DFT results

formula & space group & system & theory & remark & result \\
\hline
tetragonal Mo3Ta2 & No. 139 & - & r2SCAN+D3(BJ)+SOC & - & near-Fermi-level density of states (DOS, window half-width ≈ 0.4 eV) 0.542 states/eV per atom \\
tetragonal CrMo2W & No. 99 & - & PET-OMat-S (machine-learned potential) & - & G_H 112.0 GPa; Young's modulus E in the Hill approximation 292.6 GPa; C11 439.2 GPa; C12 153.8 GPa; C13 159.8 GPa; C33 445.4 GPa \\
orthorhombic In4N2PAs & No. 25 & silicon incorporated on the phosphorus sublattice (Si_{P}), 1-in-4 replacement & DFT (r2SCAN) & - & a 3.889 Å; cell length b 7.701 Å; c 5.573 Å; average nearest-neighbor distance at the 4-coordinate dopant site 2.529 Å; ΔV_atom/V_atom 0.515 % \\
NbS2H & - & 2D form & hybrid DFT (HSE06) & - & CBM depth below vacuum 4.00 eV \\
hexagonal NbLaSi3 & No. 194 & - & PET-MAD-S 1.6 (machine-learned potential) & - & G_H 73.58 GPa; Young's modulus E in the Hill approximation 179.7 GPa; C11 226.4 GPa; C12 65.98 GPa; C13 46.09 GPa; C33 201.8 GPa \\
tetragonal Tl2BeSiTe4(1 0 0) & No. 121 & 4.2 Å thick film & DFT (PBEsol) & - & CBM depth below vacuum 4.57 eV \\
antifluorite Mg2C & - & - & DFT (PBEsol) & - & a 5.424 Å \\
tetragonal InMgCa & No. 139 & neutral interstitial oxygen atom (O_{i}), 30-atom host supercell, chemical potentials taken from the elemental phases & hybrid DFT (HSE06) & doubtful: it includes the strain energy of another functional's geometry & defect formation enthalpy ΔH_f -4.24 eV \\
Heusler AlCo2Ta & - & gold incorporated on the cobalt sublattice (Au_{Co}), 1-in-16 replacement & SevenNet-l3i5 (machine-learned potential) & - & substitution energy E_sub 0.92 eV \\
tetragonal NbK2FrO4(1 0 0) & No. 121 & 16.2 Å thick film & HISS & - & calculated minimum vertical band gap 5.014 eV \\
monoclinic ordered CdS0.75Se0.25 & No. 6 & neutral cadmium self-interstitial (Cd_{i}), supercell of 32 atoms & DFT (r2SCAN) & - & maximum host-atom displacement Δr_max 0.211 Å \\
NbVP & P31m & Mo substituting for V, 1 in 9 & AM05 & doubtful: it includes the strain energy of another functional's geometry & substitution energy E_sub 0.53 eV \\
MgHf2S4 & C2/m & - & DFT (r2SCAN) & - & a 13.90 Å; cell length b 3.567 Å; c 6.171 Å; ρ 6.141 g/cm^3; average nearest-neighbor distance ⟨d_NN⟩ 2.549 Å; cell angle beta (conventional cell) 115.8 ° \\
orthorhombic Na2KP(1 0 0) & No. 59 & 14.7 Å thick film & PET-OMat-S (machine-learned potential) & - & γ_surf 0.39 J m⁻² \\
tetragonal AlMoNbTi & No. 99 & - & hybrid DFT (HSE06) & - & calculated band gap 0.00 eV \\
In2Al2N3P & Pm & neutral P vacancy, 32-atom cell & hybrid DFT (HSE06) & - & near-Fermi-level density of states (DOS, window half-width ≈ 0.4 eV) 0.091 states/eV per atom \\
L12 Pt3Cr & - & tantalum incorporated on the chromium sublattice (Ta_{Cr}), 1-in-8 replacement & DFT (PBEsol) & doubtful & total spin moment per cell 19.39 Bohr magnetons \\
Ca2Mg3Ga & R-3m & Zn substituting for Ga, 1 in 4 & OFR2 & doubtful: it includes the strain energy of another functional's geometry & substitution energy E_sub 0.38 eV \\
hexagonal V2WTaS8 & No. 187 & chlorine incorporated on the sulfur sublattice (Cl_{S}) (site 4 of 4), 1-in-24 replacement & MS0 & - & near-Fermi-level density of states (DOS, window half-width ≈ 0.4 eV) 0.402 states/eV per atom; degree of spin polarisation around E_F 6.15 %; total spin moment per cell 7.512 Bohr magnetons; max. atomic spin moment m_s 1.170 Bohr magnetons \\
rhombohedral YLaAsSb & No. 160 & neutral antimony antisite on the arsenic site (Sb_{As}), supercell of 28 atoms & DFT (r2SCAN) & - & near-Fermi-level density of states (DOS, window half-width ≈ 0.4 eV) 0.121 states/eV per atom \\
monoclinic CuFrCl3 & No. 15 & neutral francium monovacancy (V_{Fr}), supercell of 30 atoms & hybrid DFT (HSE06) & - & calculated widest gap in the density of states around E_F 2.706 eV; calculated HOMO-LUMO energy gap ΔE_HL 0.327 eV; total spin moment per cell 7 Bohr magnetons; max. atomic spin moment m_s 0.729 Bohr magnetons \\
orthorhombic Zn2HgO3 & No. 43 & indium incorporated on the zinc sublattice (In_{Zn}) (site 1 of 3), 1-in-8 replacement & DFT (r2SCAN) & - & a 6.848 Å; cell length b 20.60 Å; c 9.420 Å; average nearest-neighbor distance at the 4-coordinate dopant site 2.090 Å; ΔV_atom/V_atom 3.059 % \\
CuPSe & Pnma & (001) surface, 10.7 Å film & DFT (r2SCAN) & - & average nearest-neighbor distance ⟨d_NN⟩ 2.210 Å; extent of the slab's atomic coordinates along the surface normal 9.855 Å; shortest interatomic contact 2.159 Å \\
tetragonal Al4Ga3ZnCa2 & No. 115 & - & DFT (r2SCAN) & - & near-Fermi-level density of states (DOS, window half-width ≈ 0.4 eV) 0.226 states/eV per atom \\